Simulation summary

formula, symmetry, system, method, result
BCN, No. 164, -, DFT-r2SCAN, calculated band gap E_g 1.58 eV
LaYMo2N6, No. 7, -, DFT-r2SCAN, net spin moment 0.00 μB/atom
Li9Ca2AlNF13, No. 139, -, DFT-r2SCAN, incompressibility 87 GPa
Fe2Se3, Pmmn, -, r2SCAN+rVV10, enthalpy of formation -0.31 eV atom⁻¹
(100) Sc6Rh8Ir8Ge7 surface, No. 225, -, DFT-r2SCAN, γ_surf 1.86 J/m²
(001) Li4Fe3CoAs4 surface, No. 111, -, DFT-r2SCAN, γ_surf 0.36 J/m²
Bi2CuInO6, No. 12, -, r2SCAN+rVV10, mean atomic volume 13.5 Å^3/atom
Ni9Ge, No. 83, "double counting: fixed, bands: pbesol, kelvin: 600", "PBEsol+DMFT at 600 K with a fixed double counting, paramagnetic", PM-state E_gap (DMFT) 0.0 eV; DMFT mass renormalization 1.85; γ per formula unit (DMFT) 86.0 mJ/(mol K²); largest screened local moment along one axis from paramagnetic DMFT 0.28 μ_B; maximum instantaneous local moment along a single axis (DMFT) 1.04 μ_B
Ti15CrAl16, No. 123, -, DFT-r2SCAN, calculated band gap E_g 0.00 eV
MnTiTe2, P-3m1, "double counting: fixed, bands: pbesol, kelvin: 600", "PBEsol+DMFT at 600 K with a fixed double counting, paramagnetic", PM-state E_gap (DMFT) 0.0 eV; largest screened local moment along one axis from paramagnetic DMFT 3.96 μ_B; maximum instantaneous local moment along a single axis (DMFT) 4.03 μ_B
Ga5C4, No. 10, -, DFT-r2SCAN, D_calc 4.74 g/cm3; formation energy with respect to competing phases 79 meV per atom; cohesive energy 4.88 eV atom⁻¹; density of states at the Fermi energy 0.16 per eV per atom
La2ZnNiS5, No. 62, -, r2SCAN+rVV10, D_calc 5.19 g/cm3; formation energy with respect to competing phases 53 meV per atom; cohesive energy 5.07 eV atom⁻¹
(001) RuRe2O6 surface, No. 60, -, DFT-r2SCAN, work function 4.71 eV
BaSrLaSc2AlO8, No. 7, -, DFT-HSE06, calculated band gap E_g 5.15 eV
Ni2Pd7Sb, No. 12, -, DFT-r2SCAN, enthalpy of formation -0.14 eV atom⁻¹
HfWO4, P-1, no spin, DFT-r2SCAN, mean atomic volume 11.6 Å^3/atom